Simulation summary

1. PtSeTe (space group P3m1), S substituting for Se, 1 in 9: rev-vdW-DF2 (remark: doubtful) electronic density of states near the Fermi level (within about 0.4 eV) 0.320 states/eV per atom
2. orthorhombic VOCl (space group Pmmn), free-standing 2D crystal, 2-layer slab: DFT-r2SCAN largest atomic spin magnetic moment 1.861 Bohr magnetons